{"formula": "Cd2KRbAs2", "sg": "#12", "xc": "HSE12", "computed band gap [eV]": 0.62}